EV93 gives cubic Ba2 H6 Ru1 (Fm-3m) a mean clamped-ion dielectric constant of 4.161, a direction-averaged n(0) of 2.040 and a birefringence (n_e − n_o) of 0.000.